Computed values

At the HSE06 level, Be1 Se4 Zn3 (P-43m) shows a calculated minimum direct band gap of 2.99 eV and a calculated SOC-corrected band gap of 2.85 eV.

According to r²SCAN+rVV10, Ba9 K5 Na13 O18 (P31m) has a ρ_calc of 4.16 g/cc, an energy above the convex hull of competing phases of 23 meV per atom and a cohesive energy of 3.93 eV/atom.

According to r2SCAN, ordered Ge0.6875Si0.3125O2 (Cmmm) has a rigidity modulus of 169 GPa and a Young's modulus (Y) of 419 GPa.

According to r2SCAN, Ge2 Rh3 Zr1 (P63/mmc) has a ρ_calc of 9.87 g/cc, an energy above the convex hull of competing phases of -7 meV per atom, a cohesive energy of 5.77 eV/atom and a D(E_F) of 0.29 per eV per atom.

At the r²SCAN+rVV10 level, Hf1 Se1 Te1 (C2/m) shows a calculated minimum direct band gap of 0.31 eV.

According to r²SCAN+D4, Lu2 S3 (R-3m) has a rigidity modulus of 19 GPa and a Young's modulus (Y) of 48 GPa.

According to r²SCAN+rVV10, ordered Rb0.5Na0.5SrIr3Si3 (P4mm) has a calculated E_gap of 0.00 eV.

At the r²SCAN+rVV10 level, a (010)-oriented surface of Ag12 As3 Se16 Tc1 (Cm) shows a surface formation energy of 0.37 J/m^2.

According to HSE06+D3, Ag1 Cu1 Sr1 Te2 (Pnma) has a cell volume per atom of 25.0 Å^3/atom.

According to HSE06, PbTa2S4 (R32) has a calculated E_gap of 0.00 eV.

According to r2SCAN, a (112)-oriented surface of Al1 Br6 La1 (P4122) has a surface formation energy of 0.09 J/m^2.

At the r²SCAN+rVV10 level, a (20-1)-oriented surface of Ga1 Gd1 In6 Se20 (P2) shows a surface formation energy of 0.13 J/m^2.

At the r²SCAN+U level, Mn2InTaO6 (R3) shows a calculated minimum direct band gap of 2.84 eV.

At the r²SCAN+rVV10 level, ordered Na0.75Li0.25CO2 (P-1) shows a cell volume per atom of 10.9 Å^3/atom.

According to r2SCAN, Mo2Si (I4/mcm) has a magnetic moment per atom of 0.00 μB per atom.

According to r2SCAN, a (100)-oriented surface of Ga4 Pt1 Ru2 (Amm2) has a surface formation energy of 1.12 J/m^2.

According to r2SCAN, a (010)-oriented surface of Ga2 Pt3 Si4 (Pmmn) has an E_vac − E_F of 4.96 eV.

At the r2SCAN level, a (10-2)-oriented surface of Bi2 F5 In3 O5 (P-1) shows a surface formation energy of 0.66 J/m^2.

According to r2SCAN, F48 Mg8 Po1 Si7 (R-3) has a ρ_calc of 3.39 g/cc, an energy above the convex hull of competing phases of 21 meV per atom and a cohesive energy of 4.90 eV/atom.

According to r2SCAN, G-phase Zr6Pd16Si7 has a magnetic moment per atom of 0.00 μB per atom.

At the r2SCAN level, Al1 Be1 N4 P1 Zn1 (I-4) shows a magnetic moment per atom of 0.00 μB per atom.

According to r²SCAN+rVV10, In2Se2S (I41/amd) has a ρ_calc of 5.23 g/cc, an energy above the convex hull of competing phases of 22 meV per atom and a cohesive energy of 3.42 eV/atom.

According to r2SCAN, Bi1 Cd1 O6 Sb1 (P312) has a ρ_calc of 7.38 g/cc, an energy above the convex hull of competing phases of 69 meV per atom and a cohesive energy of 3.79 eV/atom.

At the a fit to the RPA's screening (on r²SCAN's bands) level, Al1 As4 Cu1 Si2 (I-4) shows an inverse screening length μ of 1.22 Å⁻¹.